First-principles data

1. cubic K3Co(NO2)6 (space group Fm-3): r2SCAN with spin–orbit coupling r2SCAN-calculated gap including spin-orbit effects 3.11 eV
2. orthorhombic NaPu3S4 (space group Cmmm): r2SCAN calculated band gap Eg 0.00 eV
3. tetragonal LaPd9Bi2 (space group P4/mmm): r2SCAN Bi 6s orbital occupancy per atom 1.7, occupied Bi 6s band center relative to the Fermi level -11.46 eV, Bi 6p orbital occupancy per atom 2.9, occupied Bi 6p band center relative to the Fermi level -4.62 eV
4. Li3NpSb2Se6 (space group C2/m): r2SCAN conduction-band effective mass along b 0.50 m₀, electron effective mass at 3° from the a axis 0.51 m₀, electron effective mass along a direction 3° from the reciprocal axis c* 5.3 m₀
5. monoclinic Ag2As2Se5 (space group C2/m): r2SCAN+rVV10 As–Se nearest-neighbor distance 2.40 Å, Ag–Se nearest-neighbor distance 2.58 Å
6. monoclinic CsBeBr3 (space group C2/m): r2SCAN+rVV10 ΔE(VB1–VB2) 0.00 eV
7. Y5Au4Ga (space group P4/mmm): r2SCAN DOS(EF) 0.54 per eV per atom
8. rhombohedral lead(II) arsenate (space group R-3m): r2SCAN As–O nearest-neighbor distance 1.68 Å, Pb–O nearest-neighbor distance 2.34 Å